Computed values

Calculations on the (101) surface of Cu₂AgAu₃ in P4/mmm (10.9 Å film) with DFT (r2SCAN) yield a nearest-neighbor distance averaged over all atoms of 2.635 angstrom, a vertical distance between the film's topmost and bottommost nuclei of 9.867 angstrom and a minimum distance between any two atoms of 2.444 angstrom.
With DFT (PBEsol), we obtain for the (11-20) surface of NiAg2Al5 in R3m (4.3 Å film) (remark: doubtful: the cells may differ in a second way, such as a distortion that only some of them made, so their differences needn't come from the stated change) a nearest-neighbor distance averaged over all atoms of 2.560 angstrom.
With HSE06+D3, we obtain for a 2D form of ZrHf₂S₄Se₂ in Cm (1 layer) a nearest-neighbor distance averaged over all atoms of 2.563 angstrom, a vertical distance between the top and bottom atoms of 3.047 angstrom, a unit-cell edge length a of 3.674 angstrom and a b lattice parameter of 19.09 angstrom.
With DFT (r2SCAN), we obtain for the (11-20) surface of InNi₃Mg₂ in P6₃/mmc (7.6 Å film) a nearest-neighbor distance averaged over all atoms of 2.482 angstrom, a vertical distance between the film's topmost and bottommost nuclei of 6.943 angstrom and a minimum distance between any two atoms of 2.187 angstrom.